DFT results

We ran r2SCAN on In segregated at the Σ9 (221)[1$\bar{1}$0] symmetric tilt grain boundary in bcc Mo (one solute atom per 0.89 nm²) (remark: not checked against measurements) and found that its surface segregation energy from a substitutional site in bulk Mo, solute left at its as-cleaved site (negative if bound) is -2.22 eV.